Simulation summary

crystal & case & functional & remark & result \\
\hline
a P vacancy near the interface of HfO2 on In-terminated InP(001) & 2.0 Å into the InP from interface 2, the lower cation-terminated (001) face of InP against HfO2, at a site bonded to 4 In & r2SCAN & one site in one model; one charge is only metastable; includes a wider rearrangement of the stack; the same calculation in HSE06 missed its lab check & transition level above valence band of InP (-1/-2) 1.43 eV \\
P vacancy near the Al$_{2}$O$_{3}$/InP(001) (In-terminated) interface & 4.9 Å into the InP from interface 2, the lower cation-terminated (001) face of InP against Al2O3, at a site bonded to 4 In & HSE06 & one site in one model; this method missed its lab check & transition level above valence band of InP (+3/+1) 0.30 eV; transition level below conduction band of InP (+3/+1) 1.02 eV; transition level above valence band of amorphous Al2O3 (+3/+1) 1.57 eV; transition level below conduction band of amorphous Al2O3 (+3/+1) 3.87 eV; transition level above valence band of InP (+1/-1) 1.05 eV; transition level below conduction band of InP (+1/-1) 0.27 eV \\